DFT results

HSE gives the (11-20) face of BaSrAu4 in P6/mmm (7.1 Å film) a work function φ of 3.2 eV.

GGA-PBEsol gives the neutral Sr vacancy in Sr2PtZn3Ga4 in P-4m2 (30-atom cell, from the pure elements) an E_form of 3.3 eV.

HSE gives a Ga-on-Si substitution (4-fold site) in Co3Si7 in Im-3m (1 in 28) a computed width of the largest electronic gap close to EF of 0.326 eV and a computed E_gap (HOMO-LUMO) of 0.000 eV.

r²SCAN predicts that BaCaMgAu2 in I-4m2 has a unit-cell parameter a of 4.620 Å and a lattice parameter c of 13.13 Å.

PET-OMat-S (machine-learned potential) predicts that a Hf-on-Zr substitution (9-fold site) in Zr2Ni2Si3 in P21/m (1 in 8) has a substitution energy E_sub of 0.4 eV.

r²SCAN gives a slab model of the (10-10) surface of CaZnPb (about 12 Å thick, with Hg for the outermost Zn) a density of states N(E) averaged over approximately EF ± 0.2 eV of 0.469 states/eV per atom.

r²SCAN gives a Zn-on-Cu substitution (9-fold site) in Sc3Cu4Sn2 in P31m (1 in 12) a substitution energy E_sub of -0.4 eV.

HSE predicts that the (101) face of RbSrCl2Br in P4/mbm (7.0 Å film) (remark: doubtful: the cells may differ in a second way, such as a distortion that only some of them made, so their differences needn't come from the stated change) has an E_vac − E_CBM of 1.4 eV.

MACE-MPA-0 (machine-learned potential) gives Sn5Te6 in C2/m (remark: without LO-TO splitting) a highest Γ-point phonon frequency of 125 cm^-1.

GGA-PBEsol predicts that the (001) surface of SiSn in I213 (3.6 Å film, hydrogen-capped) has an E_vac − E_CBM of 3.1 eV.

HSE predicts that a neutral Ta antisite on the Ir site in Ta2NbIr in P42/mmc (32-atom cell) has a density of states N(E) averaged over approximately EF ± 0.4 eV of 0.443 states/eV per atom.

rMS-RPBEl predicts that a neutral Al-on-Ni antisite in FeCoNiAl in F-43m (32-atom cell, from the pure elements) (remark: doubtful: it includes the strain energy of another functional's geometry) has an E_form of 0.9 eV.

HSE predicts that CaPd2SiP in I4mm (remark: doubtful: it includes the strain energy of another functional's geometry) has an E_form of -1.0 eV per atom.

HISS predicts that the (11-20) surface of Zn4SSe3 in P3m1 (7.9 Å film) has an E_vac − E_CBM of 3.2 eV.

MACE-MPA-0 (machine-learned potential) gives YPt2Al in P63/mmc a volume per atom of 19 Å3/atom.

r²SCAN gives a Fe-on-Cu substitution in wurtzite-stannite copper zinc silicon selenide (1 in 8) a unit-cell parameter a of 7.745 Å, a cell length b of 6.790 Å, a lattice parameter c of 6.458 Å, a mean dopant-site bond length (CN = 4) of 2.425 Å and a change in average atomic volume of 0.472 %.

GGA-PBEsol predicts that Mn substituting for Cu in CuSbTe in Pnma (1 in 8) (remark: doubtful: the moment doesn't fit the electron count, so bands are partly filled on this k-mesh) has a net μ_spin per cell of 4.213 μB and a max. atomic spin moment ms of 3.752 μB.

GGA-PBEsol gives the (110) face of B2PAs in I-42d (9.8 Å film) a γ_surf of 1.9 J/m².

r2SCAN+rVV10 gives a Hf-on-Ti substitution in ZrTiMoIr in F-43m (1 in 8) a density of states N(E) averaged over approximately EF ± 0.4 eV of 0.725 states/eV per atom.

HSE predicts that La4SbTe2S in P2/m has a computed band-gap energy of 0.0 eV.

r²SCAN predicts that the (100) surface of PuRu2Si2 in I4/mmm (8.2 Å film) has a total magnetic moment per atom of 1.0 Bohr magnetons per atom.

HSE predicts that the neutral vanadium vacancy (14-fold site) in V8Ni in I4/mmm (27-atom cell, V-rich) (remark: doubtful: it includes the strain energy of another functional's geometry) has an E_form of 2.8 eV.

GGA-PBEsol gives the (11-20) surface of SrGeF6 in R-3m (7.1 Å film) a γ_surf of 0.2 J/m².

MACE-MPA-0 (machine-learned potential) gives a S-on-Se substitution in NpOSe in P4/nmm (1 in 8) a substitution energy E_sub of -0.1 eV.

EAM (force field) predicts that TaAgPdCu in P4/nmm (remark: doubtful: it relaxed to a cell whose proportions differ from the given one's by over 8%) has a volume per atom of 16 Å3/atom.

r2SCAN+D3(BJ) predicts that a neutral native C interstitial in Ti8AlC4 in C2/m (26-atom cell) has a density of states N(E) averaged over approximately EF ± 0.4 eV of 0.506 states/eV per atom.

LDA gives the (11-20) face of LaGa2Ge2 in P-3m1 (8.8 Å film) a density of states N(E) averaged over approximately EF ± 0.2 eV of 0.493 states/eV per atom.

AFQMC gives InAl2NP2 in Imm2 a cohesive energy of 4.294 eV per atom.

HSE gives LaNiGa in P63/mmc a density of states N(E) averaged over approximately EF ± 0.2 eV of 0.753 states/eV per atom.

r2SCAN+D3(BJ)-ATM predicts that the (101) face of AgBiOSe in P4/nmm (7.3 Å film) has an ionization energy of 5.0 eV.

r2SCAN+rVV10 predicts that MgScNi in P-62m has an E_form of -0.2 eV per atom.

r²SCAN gives the (110) face of RhIr2Te6 in C2/m (7.9 Å film) a computed band-gap energy of 0.0 eV.